Crystal  Space group  Theory  Remark  ΔHf [eV atom⁻¹]
TiNb₂NiCu₆  P4mm  AM05  -  0.0
LaNiAs2  P4/nmm  optB88-vdW  doubtful: it includes the strain energy of another functional's geometry  -0.9
Ta₅TiSi₈  Amm2  r2SCAN  -  -0.3
NaBaZnSb  F-43m  r2SCAN  -  -0.6
Rh4Ni5  I4/mmm  PET-OMat-S (machine-learned potential)  -  0.0
Sn₃HgS₄  P-43m  r²SCAN-L  -  -0.1
Ag₂HgSnSe₃Te  Cm  LDA  -  -0.1
Cd₃BeSeTe₃  P3m1  HSE06  -  -0.5
V₂CrGaO₆  R3  PBEsol  -  -2.1
Pd₂AuTe₆  P-31m  LDA  -  -0.3
Ca₂Zr₃O₈  C2/m  mBEEF  doubtful: it includes the strain energy of another functional's geometry  -3.6
Ag₂ReF₆  P-3m1  PBEsol  -  -1.4
Pd8Si2Bi  C2/m  HSE06  doubtful: it includes the strain energy of another functional's geometry  -0.7
ZrNiAgSi₂  I-4m2  HSE06  -  -0.5
GeIn₂S₄  C2/m  PBEsol  -  -0.5
Sc4Ru3Pd  Cmmm  LDA  doubtful: it includes the strain energy of another functional's geometry  -0.7